Simulation summary

ScReGe2 in Pbam; r2SCAN; partial DOS of Sc 3d states at E_F per eV and Sc atom 0.31; partial DOS of Re 5d states at E_F per eV and Re atom 0.52; partial DOS of Ge 4s states at E_F per eV and Ge atom 0.014; partial DOS of Ge 4p states at E_F per eV and Ge atom 0.10
SrRhPtAl5 in Imm2; r2SCAN; partial DOS of Sr 4d states at E_F per eV and Sr atom 0.36; partial DOS of Rh 4d states at E_F per eV and Rh atom 0.42; partial DOS of Pt 5d states at E_F per eV and Pt atom 0.20; partial DOS of Al 3p states at E_F per eV and Al atom 0.35
SrIrPtGa2 in P4/nmm; r2SCAN; partial DOS of Sr 4d states at E_F per eV and Sr atom 0.30; partial DOS of Ir 5d states at E_F per eV and Ir atom 0.33; partial DOS of Pt 5d states at E_F per eV and Pt atom 0.24; partial DOS of Ga 4s states at E_F per eV and Ga atom 0.069; partial DOS of Ga 4p states at E_F per eV and Ga atom 0.38
Ni4GaSn in Pmc21; r2SCAN; partial DOS of Ni 3d states at E_F per eV and Ni atom 0.38; partial DOS of Ga 4s states at E_F per eV and Ga atom 0.034; partial DOS of Ga 4p states at E_F per eV and Ga atom 0.14; partial DOS of Sn 5s states at E_F per eV and Sn atom 0.021; partial DOS of Sn 5p states at E_F per eV and Sn atom 0.21
Ni6ZnB2 in Immm; r2SCAN; partial DOS of Ni 3d states at E_F per eV and Ni atom 0.54; partial DOS of Zn 3d states at E_F per eV and Zn atom 0.010; partial DOS of B 2p states at E_F per eV and B atom 0.20
CaZn2Al2 in I4/mmm; r2SCAN; partial DOS of Ca 3d states at E_F per eV and Ca atom 0.37; partial DOS of Zn 3d states at E_F per eV and Zn atom 0.010; partial DOS of Al 3p states at E_F per eV and Al atom 0.38
Zn7Ga5 in C2/m; r2SCAN; partial DOS of Zn 3d states at E_F per eV and Zn atom 0.010; partial DOS of Ga 4s states at E_F per eV and Ga atom 0.094; partial DOS of Ga 4p states at E_F per eV and Ga atom 0.31
Ag5AuZn2 in Pbam; r2SCAN; partial DOS of Ag 4d states at E_F per eV and Ag atom 0.040; partial DOS of Au 5d states at E_F per eV and Au atom 0.062; partial DOS of Zn 3d states at E_F per eV and Zn atom 0.003
CaMg3 in Fm-3m; r2SCAN; partial DOS of Ca 3d states at E_F per eV and Ca atom 0.83
CaLaAuGe in F-43m; r2SCAN; partial DOS of Ca 3d states at E_F per eV and Ca atom 0.052; partial DOS of La 5d states at E_F per eV and La atom 0.14; partial DOS of La 4f states at E_F per eV and La atom 0.043; partial DOS of Au 5d states at E_F per eV and Au atom 0.008; partial DOS of Ge 4s states at E_F per eV and Ge atom 0.015; partial DOS of Ge 4p states at E_F per eV and Ge atom 0.092
Sc12Ir3Br16 in P-1; r2SCAN+rVV10; partial DOS of Sc 3d states at E_F per eV and Sc atom 0.53; partial DOS of Ir 5d states at E_F per eV and Ir atom 0.013; partial DOS of Br 4p states at E_F per eV and Br atom 0.043
Mg2Zn4Ga3 in P-1; r2SCAN; partial DOS of Zn 3d states at E_F per eV and Zn atom 0.010; partial DOS of Ga 4s states at E_F per eV and Ga atom 0.074; partial DOS of Ga 4p states at E_F per eV and Ga atom 0.36